First-principles data

ωB97M-V//r²SCAN+rVV10 predicts that HfI4 on non-crystalline SiO2 with 2.1 O–SiMe3 and 2.1 OH per nm² (adsorbed as the whole molecule, 0.69 per square nanometre) (remark: not checked against measurements; distant slab atoms move, so it may depend on the cell's size; one small patch, and a learned potential made the glass; the surface is metastable, as it has a lower form) has an energy of adsorption, negative when adsorption is favorable of -1.66 eV.
DFT-HSE06 predicts that wurtzite GaN doped with 41.7% La on the cation sites (zero external stress, random alloy modelled by one Ga28La20N48 SQS, no domain walls) (remark: the same calculation in r2SCAN+rVV10 missed its lab check) has a d33,f (clamped film, along c) of 7.85 pm/V.